We ran r2SCAN on GaH2Rb (Pnma, no. 62) and found that its H rms displacement from equilibrium along a, ⟨u_a²⟩^(1/2), at 298 K is 0.203 angstrom, its r.m.s. amplitude of vibration of hydrogen parallel to the b axis at 298 K is 0.207 angstrom and its rms displacement of H along c at 298 K is 0.197 angstrom.
When AlLi3N2 (Ia-3, no. 206) is calculated with r2SCAN, the highest phonon frequency ω_max is 860 1/cm, the highest zone-centre LO frequency is 860 1/cm, the average phonon wavenumber is 477 1/cm, the θ_D (from mean phonon frequency) is 915 K, the max. phononic bandgap width is 0 1/cm and the ZPVE is 88.7 meV per atom.
We ran r2SCAN on Ag2BGaO4 (I-4, no. 82) (at 300 kelvin) and found that its median free path of the heat carriers is 4.0 nm, its median v_g of heat-carrying phonons is 1.9 km s⁻¹ and its median lifetime of the phonons responsible for heat conduction is 2.8 ps.
When conduction electrons in Cs2GeLi2O4 (P-1, no. 2) is calculated with HSE06 + SOC, the absolute Seebeck coefficient S(T = 900 K) at doping level N = 1e+18 cm⁻³ is -524 uV/K, the absolute Seebeck coefficient S(T = 900 K) at doping level N = 1e+19 cm⁻³ is -328 uV/K and the absolute Seebeck coefficient S(T = 900 K) at doping level N = 1e+20 cm⁻³ is -148 uV/K.
When Sr5Ag2O8 (I4/mmm) (at 600 K) is calculated with r2SCAN, the κ_L,a is 2.4 W/(m·K), the lattice thermal conductivity κ_l in the b direction is 2.4 W/(m·K) and the κ_ph ∥ c is 2.6 W/(m·K).
We ran r2SCAN+rVV10 and r2SCAN on AlInS3 (Cmc2_1, no. 36) and found that its elastic tensor component C44 is 6.3 GPa, its elastic tensor component C55 is 31.1 GPa and its elastic tensor component C66 is 17.3 GPa.
We ran r2SCAN on HoNaS2 (R-3m, no. 166) and found that its ε(0) is 12.5.
When Bi4GeTe7 (P-3m1, no. 164) is calculated with r2SCAN + SOC (remark: The undoped crystal's own electrons and holes change the coefficient by 10 μV/K or more up to 10¹⁹ per cm³ at 300 K, up to 10²⁰ at 600 K and up to 10²⁰ at 900 K, and the second set's often at heavier doping and lower temperature too. Those values, of which some even have their sign reversed, hang on the gap, and on giving electrons and holes the same relaxation time. r2SCAN can close a real gap. HSE06 gives these bands a gap of 0.01 eV), the σ/τ at zero doping and T = 300 K is 0.55 ×10¹⁸ per Ω m s, the σ/τ at zero doping and T = 600 K is 2.2 ×10¹⁸ per Ω m s and the σ/τ at zero doping and T = 900 K is 4.6 ×10¹⁸ per Ω m s.